DFT results

* Ca$_4$Si$_5$Ge$_3$ in No. 160: AM05 (remark: doubtful: it includes the strain energy of another functional's geometry) CaSi$_2$–CaGe$_2$ mixing energy (R-3m endmembers as reference) 12.33 meV atom⁻¹